Calculated properties

c-silicon, Ge_Si–Sn_Si, charge state 0 by DFT-r2SCAN (remark: such values missed their lab check; one k-point can split like atoms by about 0.3 eV; the frozen core may make Si's shifts 10 to 20% too large) -> initial-state chemical shift of the Si 2p binding energy with respect to the defect-free host, averaged over 3 atoms located 3.0 Å from the center of the defect 0.04 eV, initial-state chemical shift of the Si 2p binding energy with respect to the defect-free host, averaged over 3 atoms located 3.2 Å from the center of the defect -0.11 eV, initial-state chemical shift of the Si 2p binding energy with respect to the defect-free host, averaged over 5 atoms located 4.0 Å from the center of the defect 0.02 eV, initial-state chemical shift of the Si 2p binding energy with respect to the defect-free host, averaged over 3 atoms located 4.8 Å from the center of the defect -0.03 eV
e + GeH2(C2H3) → GeH2 + C2H3⁻ (dissociative attachment, gas phase) by B2GP-PLYP-D3(BJ)//ωB97X-D3(BJ) (remark: not checked against measurements) -> thermochemical threshold at 0 K 2.01 eV
Mg in place of one Pt atom in the top plane of the Pt(111) surface by rev-vdW-DF2 -> Mg height above the topmost atoms of the clean surface 0.22 Å, off-site displacement of Mg 0.22 Å, d_min(Mg–Pt) 2.81 Å, net Bader charge of Mg 1.54 e, maximum host-atom displacement 0.07 Å
CsCl-type NiAl(110) / 4 atomic planes of hcp Ru(0001) / CsCl-type NiAl(110) junction, lowest layer listed first, matched at 7:13:7 surface cells, strain within 1.4%, close-packed rows parallel by DFT-PBEsol (remark: the same calculation in r2SCAN missed its lab check; an idealized interface) -> W_a(Ru/top NiAl) 4.31 J/m²